We ran DFT-r2SCAN on ErPtSm [#62] and found that its volume is 25.0 Å³ per atom.
We ran DFT-r2SCAN on Ba3O2 [#109] and found that its volume is 37.2 Å³ per atom.
When CoCuZr4 [#97] is calculated with DFT-r2SCAN, the volume is 18.6 Å³ per atom.
We ran DFT-r2SCAN on Co8CuHf3 [#63] and found that its volume is 13.2 Å³ per atom.
We ran r2SCAN+rVV10 on BaSrBi3 [Pnna] and found that its volume is 36.8 Å³ per atom.
When BeCd2Te3 [#36] is calculated with r2SCAN+rVV10, the volume is 29.9 Å³ per atom.
When O3Rb2Zn2 [#12] is calculated with DFT-r2SCAN, the volume is 16.4 Å³ per atom.
When FeGe8Sn3Te12 [#1] is calculated with r2SCAN+rVV10, the volume is 28.4 Å³ per atom.
When CsCuS4Y2 [#63] is calculated with DFT-r2SCAN, the volume is 24.3 Å³ per atom.
When AgMg2Sr [#63] is calculated with DFT-r2SCAN, the volume is 27.1 Å³ per atom.
When Ni3S4Tl2 [#69] is calculated with r2SCAN+rVV10, the volume is 19.9 Å³ per atom.
When Co8MnY3 [#166] is calculated with DFT-r2SCAN, the volume is 14.9 Å³ per atom.
When Mg4Se3Te [#166] is calculated with r2SCAN+rVV10, the volume is 21.7 Å³ per atom.
When CaPdZn [#62] is calculated with BEEF-vdW, the volume is 21.1 Å³ per atom.
We ran DFT-r2SCAN on Bi3NbO9Ti [#4] and found that its volume is 13.3 Å³ per atom.
When GaSb3SnZn [#20] is calculated with r2SCAN+rVV10, the volume is 30.2 Å³ per atom.